According to PBE, a Bi-for-Te substitution in potassium telluride (Immm) (biaxial ε∥ = +1% on (110), doping level 1/8) has a total spin magnetic moment of the cell of 1 μB and a highest spin magnetic moment among all atomic sites of 0.233 μB.